Calculated properties

hybrid DFT (HSE06) run on Cd2C3 (C2/m, #12), lattice parameters set to Mg2C3 values (remark: without LO-TO splitting) finished: maximum zone-center phonon frequency (no LO-TO splitting) = 1769 cm^-1
DD-RSH-CAM run on SiI4 (I-42m, #121) finished: calculated E_g (direct) = 5.124 eV
PET-OMat-S (machine-learned potential) run on Sc2GaSi2 (P4/mbm, #127) finished: lowest optical phonon frequency at Γ (imaginary shown as negative) = 73.63 cm^-1
r2SCAN+D3(BJ) run on Ga5N4 (R-3m, #166) finished: enthalpy of formation = -0.13 eV per atom
DFT (PBEsol) run on Y2C electride (remark: without LO-TO splitting) finished: maximum zone-center phonon frequency (no LO-TO splitting) = 396 cm^-1
DFT (PBEsol) run on MnFeGa (I4mm) finished: volume = 11.9 A^3/atom
DFT (r2SCAN) run on ScRh2Cu (P4/mmm, #123) finished: ρ = 9.095 g/cm³, average distance from each atom to its closest neighbor = 2.693 Å, unit-cell parameter a = 3.973 Å, c = 3.636 Å, Cu-site bond length averaged over the 12 nearest neighbours = 2.732 Å
DFT (PBEsol) run on CoPdSi (F-43m), on the lattice of IrPdSi finished: magnetic moment per atom = 0.00 μB per atom
DFT (PBEsol) run on ScPdAg (Cmcm), +3% shear strain between [010] and [100] (remark: without LO-TO splitting) finished: maximum zone-center phonon frequency (no LO-TO splitting) = 249 cm^-1
DFT (r2SCAN) run on CdZnGeSe4 (I-4, #82), +2.4% [100] uniaxial strain finished: calculated band gap E_g = 1.30 eV
r2SCAN+D3(BJ)-ATM run on NaBC (P63/mmc), -3% biaxial strain in the (0001) plane (remark: doubtful) finished: static dielectric constant κ = 10.1
hybrid DFT (HSE06) run on PbMg4Te2Se3 (Cm, #8) (remark: without LO-TO splitting) finished: maximum zone-center phonon frequency (no LO-TO splitting) = 293 cm^-1